formula & symmetry & case & functional & result \\
\hline
Sb$_{4}$S$_{4}$BrI$_{3}$ & Pm & +1% strain applied along the [001] axis & PBE+D3(BJ) & lattice constant a 8.368 Å; lattice constant b 4.017 Å; lattice constant c 10.12 Å; density 5.253 g/cm³; mean distance to the nearest neighbour 2.699 Å; shortest distance from S to its first shell of neighbours 2.506 Å \\
Ga$_{2}$AlPAs$_{2}$ & Imm2 & -1% equibiaxial strain in (001) & RPBE & hole mass (harmonic mean over directions) 0.162 m_e; energy relative to the unstrained cell 1.661 meV/atom; mean in-plane stress, positive in tension -1.140 GPa \\
Sr$_{2}$ScNbO$_{6}$ & I4/m & -1.5% strain applied along the [100] axis & r²SCAN & lattice constant c 8.201 Å; density 5.205 g/cm³; mean distance to the nearest neighbour 2.117 Å; shortest distance from Sr to its first shell of neighbours 2.598 Å; longest distance from Sr to its first shell of neighbours 2.848 Å; mean transverse strain 0.366 % \\
Sc$_{2}$InPAs$_{2}$ & P$\bar{6}$m2 & lattice fixed to that of Sc$_{2}$GaPAs$_{2}$ & GGA-PBEsol & mean distance to the nearest neighbour 2.528 Å; mean distance from the In site to its 3 nearest neighbours 2.477 Å \\